BaHOCl (P6_3mc) by r²SCAN+D3(BJ) => volume 22 Å³ per atom
VMn3In2C2 (vanadium manganese indium carbide) (P3m1) by PET-OMat-S (machine-learned potential) => volume 13 Å³ per atom
Hg2MgSeTe2 (P3m1) by r²SCAN+D3(BJ) => volume 32 Å³ per atom
Ge2Sn4SiC (Amm2), +1.6% uniaxial strain along [100] by HSE06 hybrid DFT => volume 25 Å³ per atom
ordered Al0.5In0.5SiS3 (Cm) by MACE-MPA-0+D3(BJ) (machine-learned potential) => volume 21 Å³ per atom
ordered Mg0.5Hg0.5Se (Pmn2_1) by r²SCAN-L => volume 26 Å³ per atom
KGaBr3 (potassium gallium bromide) (C2/m) by r2SCAN meta-GGA => volume 35 Å³ per atom
Cu3Ga (Fm-3m) by r²SCAN-L => volume 12 Å³ per atom